First-principles data

Within r2SCAN, the (010) surface of V2Se3 (space group P-1) (13.2 Å film) (remark: not the ground state) is found to have a surface energy of 0.6 J/m².

Within AM05, a (100) slab of NaAg2Cl3 (space group #139) (9.7 Å thick) (remark: doubtful: it includes the strain energy of another functional's geometry) is found to have a surface energy of 0.4 J/m².

Within PBEsol, a (10-10) slab of NiAuSn6 (space group #148) (5.5 Å thick) is found to have a surface energy of 0.5 J/m².

Within r2SCAN+rVV10, a (100) slab of Cu2AlBS4 (space group #82) (5.1 Å thick) (remark: doubtful: the cells may differ in a second way, such as a distortion that only some of them made, so their differences needn't come from the stated change) is found to have a surface energy of 1.1 J/m².

Within PBEsol, the (110) surface of Mo2RhNi (space group Pmmm) (6.6 Å film) is found to have a surface energy of 2.7 J/m².

Within PET-OMAD-S (machine-learned potential), a (10-10) slab of Sr6RhSb2 (space group #189) (7.5 Å thick) is found to have a surface energy of 0.4 J/m².

A (100) slab of tin monoarsenide (space group #107) (5.9 Å thick) was studied in WC (remark: doubtful: it includes the strain energy of another functional's geometry), where its surface energy equals 0.7 J/m².

Within r2SCAN+SOC, a (11-20) slab of HfTiInN (space group #164) (7.9 Å thick) (remark: doubtful: it includes the strain energy of another functional's geometry) is found to have a surface energy of 1.8 J/m².